First-principles data

1. bulk solid phase of AlF3 (R-3c), etch reaction AlF3(s) + 3 NH3(g) → Al(NH2)3(g) + 3 HF(g): r2SCAN+rVV10 net reaction energy per atom removed 6.49 eV
2. amorphous Al2O3 with 7.2 F per nm², reaction Al* + 3 F* + 3 H2(g) → Al vacancy + AlH3(g) + 3 HF(g) at a top Al atom (originally bonded to 2 O and 2 F), 1.11 nm² cell: RPBE//r2SCAN+rVV10 (remark: r2SCAN+rVV10 missed its lab check on which materials etch; one patch of a glass that a learned potential made; the surface is metastable, as it has a lower form) net reaction energy per atom removed 6.55 eV